DFT results

r2SCAN meta-GGA predicts that the SrHfV2O8 (11-2) surface in C2/m (O-terminated, with O beneath) has a height of occupied surface states above the valence-band maximum (VBM) of 0.59 eV and a tensile surface stress τ averaged over in-plane directions of 0.9 N/m.
r2SCAN meta-GGA gives the Sr3CaO4 (201) surface in Cmmm (Sr3CaO4-terminated, with Sr3CaO4 beneath) a height of occupied surface states above the valence-band maximum (VBM) of 0.23 eV, an onset of empty surface states below the bulk CB edge of 0.53 eV and a tensile surface stress τ averaged over in-plane directions of 1.8 N/m.
r2SCAN meta-GGA predicts that the (210) surface plane of Ca2NF (calcium nitride fluoride) in Fd-3m (Ca-terminated, with Ca2N2F2 beneath) has a height of occupied surface states above the valence-band maximum (VBM) of 0.57 eV, an onset of empty surface states below the bulk CB edge of 1.45 eV and a tensile surface stress τ averaged over in-plane directions of 0.3 N/m.
r2SCAN+U gives the (112) surface plane of CaZnFe(AsO4)2(O2) in P-1 (terminated by half a layer of Ca, with O beneath) a height of occupied surface states above the valence-band maximum (VBM) of 0.43 eV, an onset of empty surface states below the bulk CB edge of 0.25 eV and a tensile surface stress τ averaged over in-plane directions of 0.2 N/m.
r2SCAN meta-GGA predicts that the orthorhombic lanthanum tantalate (110) surface (O-terminated, with La beneath) has a height of occupied surface states above the valence-band maximum (VBM) of 0.18 eV and a tensile surface stress τ averaged over in-plane directions of 0.0 N/m.
r2SCAN meta-GGA predicts that the Sr3(BO3)P (0001) surface in P6_3/mmc (terminated by half a layer of P, with Sr beneath) has a height of occupied surface states above the valence-band maximum (VBM) of 1.37 eV, an onset of empty surface states below the bulk CB edge of 0.97 eV and a tensile surface stress τ averaged over in-plane directions of -0.5 N/m.
r2SCAN meta-GGA predicts that the MgGa2GeN4 (001) surface in I-42m (terminated by half a layer of Ga, with 2 N beneath) has a height of occupied surface states above the valence-band maximum (VBM) of 0.15 eV, an onset of empty surface states below the bulk CB edge of 0.59 eV and a tensile surface stress τ averaged over in-plane directions of -1.8 N/m.
r2SCAN meta-GGA gives the orthorhombic barium metaniobate (010) surface in C222_1 (terminated by 4 O, with 2 O beneath) a height of occupied surface states above the valence-band maximum (VBM) of 0.80 eV and a tensile surface stress τ averaged over in-plane directions of 2.2 N/m.